| Compound | Space group | Case | Functional | Remark | Result |
|---|---|---|---|---|---|
| TcZn15O16 | Cm, no. 8 | - | r²SCAN | - | formation enthalpy -1.52 eV/atom |
| AgHf7O16 | P1 | (10-1) surface | r²SCAN | may be polar | surface energy per unit area 1.16 J m-2 |
| IGZO | R3m, no. 160 | point defect Hg_Ga | the study of a defect (r2SCAN, against HSE06's band edges) | - | ΔHf of the defect at EF = E_VBM + Eg/2 in its most favorable growth limit 2.43 eV |
| VSCl | C2/m | (100) surface | r2SCAN+D4 | - | surface energy per unit area 0.11 J m-2 |
| RbAlH2 | Cmcm | - | DD-RSH-CAM with spin-orbit coupling | - | calculated difference between the lowest direct and fundamental band gaps (E_dir − Eg) in DD-RSH-CAM 0.00 eV |
| MnRh4 | I4/m | - | r²SCAN | - | magnetic moment 0.00 μB/atom |
| Li4Fe3Ti3Nb2O16 | P1 | - | r²SCAN | - | incompressibility 124 GPa |
| zinc-blende gallium monoarsenide | - | - | r²SCAN | - | hydrogenic donor binding energy 3.7 meV; effective Bohr radius of a hydrogenic donor 143.2 Å; total (electronic + ionic) dielectric constant ε0 for screening of a point charge 13.6 |